First-principles data

At the MACE-MPA-0 (machine-learned potential) level, AlGaP2O8 (space group C2, monoclinic) shows a Debye temperature Θ_D from the average sound velocity of 410.9 K. At the GGA-PBE level, ZnSnPAs (space group Cc, monoclinic) shows a Debye temperature Θ_D from the average sound velocity of 303.3 K.